Hf4C3N (Pm-3m) by PBEsol + spin-orbit coupling → unscreened plasma energy ħω_pl 5.0 eV, square root of the mean-square Fermi velocity 0.78 ×10⁶ m/s, N(EF) for both spins 0.18 per eV per atom, electron–phonon mass-enhancement parameter λ 0.33, electron–phonon transport coupling constant λtr 0.39, median phonon energy weighted by α_tr²F(ω)/ω 59 meV
Zr6Pt7Al16 (Fm-3m) by r²SCAN → unscreened plasma energy ħω_pl 2.7 eV, square root of the mean-square Fermi velocity 0.37 ×10⁶ m/s, N(EF) for both spins 0.35 per eV per atom, electron–phonon mass-enhancement parameter λ 0.53, electron–phonon transport coupling constant λtr 0.44, median phonon energy weighted by α_tr²F(ω)/ω 14 meV
BaPtP (P213) by r²SCAN → unscreened plasma energy ħω_pl 1.7 eV, square root of the mean-square Fermi velocity 0.30 ×10⁶ m/s, N(EF) for both spins 0.28 per eV per atom, electron–phonon mass-enhancement parameter λ 0.32, electron–phonon transport coupling constant λtr 0.33, median phonon energy weighted by α_tr²F(ω)/ω 13 meV
HoRu3B2 (P6/mmm) by r²SCAN → plasma frequency along the a axis 4.0 eV, ωp (E ∥ c) 5.6 eV
Ag3O (P-31m) by r²SCAN → plasma frequency along the a axis 1.6 eV, ωp (E ∥ c) 2.0 eV
MgPdAu2 (P4/mmm) by PBEsol + spin-orbit coupling → unscreened plasma energy ħω_pl 4.7 eV, square root of the mean-square Fermi velocity 0.84 ×10⁶ m/s, N(EF) for both spins 0.20 per eV per atom, electron–phonon mass-enhancement parameter λ 0.13, electron–phonon transport coupling constant λtr 0.13, median phonon energy weighted by α_tr²F(ω)/ω 11 meV
Hf5Si3 (P63/mcm) by PBEsol + spin-orbit coupling → unscreened plasma energy ħω_pl 2.8 eV, square root of the mean-square Fermi velocity 0.38 ×10⁶ m/s, N(EF) for both spins 0.39 per eV per atom, electron–phonon mass-enhancement parameter λ 0.27, electron–phonon transport coupling constant λtr 0.28, median phonon energy weighted by α_tr²F(ω)/ω 14 meV
NdAuIn (P-62m) by r²SCAN → unscreened plasma energy ħω_pl 3.2 eV, square root of the mean-square Fermi velocity 0.46 ×10⁶ m/s, ħω_ln 8.3 meV, root-mean-square phonon energy ħω_2 weighted by electron–phonon coupling 10 meV, Eliashberg function moment 2∫ω α²F(ω) dω 33 meV², phonon energy ħω where cumulative λ(ω) reaches λ/2 8.9 meV
famatinite-type Cu3SbSe4 by PBEsol + spin-orbit coupling → plasma frequency along the a axis 2.4 eV, ωp (E ∥ c) 1.9 eV
TbSnGe (Cmcm) by r²SCAN → plasma frequency along the a axis 5.5 eV, Drude plasma frequency along b 3.2 eV, ωp (E ∥ c) 6.5 eV
Ti2AlN (R3m) by r²SCAN → unscreened plasma energy ħω_pl 3.9 eV, square root of the mean-square Fermi velocity 0.42 ×10⁶ m/s, ħω_ln 36 meV, root-mean-square phonon energy ħω_2 weighted by electron–phonon coupling 42 meV, Eliashberg function moment 2∫ω α²F(ω) dω 490 meV², phonon energy ħω where cumulative λ(ω) reaches λ/2 34 meV
CaAu2 (Imma) by PBEsol + spin-orbit coupling → plasma frequency along the a axis 5.8 eV, Drude plasma frequency along b 4.5 eV, ωp (E ∥ c) 5.0 eV
SrNiGe2 (Cmcm) by r²SCAN → unscreened plasma energy ħω_pl 4.5 eV, square root of the mean-square Fermi velocity 0.54 ×10⁶ m/s, ħω_ln 14 meV, root-mean-square phonon energy ħω_2 weighted by electron–phonon coupling 17 meV, Eliashberg function moment 2∫ω α²F(ω) dω 130 meV², phonon energy ħω where cumulative λ(ω) reaches λ/2 14 meV
Pd2Sn (Pnma) by r²SCAN → unscreened plasma energy ħω_pl 5.0 eV, square root of the mean-square Fermi velocity 0.66 ×10⁶ m/s, N(EF) for both spins 0.36 per eV per atom, electron–phonon mass-enhancement parameter λ 0.37, electron–phonon transport coupling constant λtr 0.40, median phonon energy weighted by α_tr²F(ω)/ω 8.9 meV
InSnSb (P3m1) by r²SCAN → plasma frequency along the a axis 5.9 eV, ωp (E ∥ c) 6.4 eV
Y4Mg3In (R-3m) by r²SCAN → plasma frequency along the a axis 2.8 eV, ωp (E ∥ c) 2.8 eV